Q: What does LAK on r2SCAN geometries give for an In atom (bonded to 6 O; 3.93 Å from the defect) at an O vacancy (charge 0; the missing O was bonded to 3 In; nearest metals In at 1.7 Å, In at 2.1 Å, In at 3.4 Å, In at 3.6 Å and In at 3.8 Å) in amorphous ternary oxide containing indium and zinc in a mole ratio of 2 to 1 (remark: such values missed their lab check, which had only other elements; a learned potential made the glass; it may ionize in a larger cell)?
A: The nuclear quadrupole interaction constant C_Q(¹¹⁵In) is -190 MHz.

Task: estimate the DFT (r2SCAN) result for an In atom (with a share of the trapped electrons; neighbours O at 2.07, 2.11, 2.26 and 2.28 Å; nearest metal In at 3.14 Å; 1.95 Å from the defect) at an O vacancy (charge 0; the missing O was bonded to 4 In; nearest metals In at 2.0 Å, In at 2.2 Å, In at 2.5 Å, In at 2.5 Å and In at 3.4 Å) in In₂O₃ (amorphous) (remark: such values missed their lab check, which had only other elements; a learned potential made the glass; it may ionize in a larger cell).
Answer: nuclear quadrupole interaction constant C_Q(¹¹⁵In) -209 MHz and asymmetry ηQ of the quadrupole coupling tensor 0.27

Q: What does HSE06 on r2SCAN geometries give for an In atom (bonded to 6 O; 3.61 Å from the defect) at an O vacancy (charge +2; the missing O was bonded to 4 In; nearest metals In at 2.2 Å, In at 2.6 Å, In at 2.7 Å, In at 3.1 Å and In at 3.6 Å) in amorphous InGaZnO_x (In/Ga/Zn molar ratio 3/1/1) (remark: such values missed their lab check, which had only other elements; a learned potential made the glass)?
A: The nuclear quadrupole interaction constant C_Q(¹¹⁵In) is 156 MHz.

Task: estimate the DFT (r2SCAN) result for an In atom (bonded to 4 O and 1 H; to 5 O without the defect; 1.90 Å from the defect) at interstitial H (charge -1; as H on metal; nearest metals Ga at 1.7 Å, In at 1.9 Å, In at 2.9 Å, In at 3.2 Å and Ga at 3.6 Å) in amorphous ternary oxide containing indium and gallium in a mole ratio of 2 to 1 (remark: such values missed their lab check, which had only other elements; a learned potential made the glass; usually not the lowest form at this charge).
Answer: nuclear quadrupole interaction constant C_Q(¹¹⁵In) 269 MHz and asymmetry ηQ of the quadrupole coupling tensor 0.44

Q: What does HSE06 on r2SCAN geometries give for an In atom (bonded to 4 O; 3.35 Å from the defect) at interstitial H (charge -1; as a hydroxyl; nearest metals In at 2.4 Å, Ga at 2.6 Å, In at 2.6 Å, In at 2.7 Å and In at 2.8 Å) in amorphous ternary oxide containing indium and gallium in a mole ratio of 3 to 1 (remark: such values missed their lab check, which had only other elements; a learned potential made the glass; it may ionize in a larger cell; metals trap two of the electrons, and in HSE06 such forms are almost never as stable as charge +1)?
A: The nuclear quadrupole interaction constant C_Q(¹¹⁵In) is 219 MHz.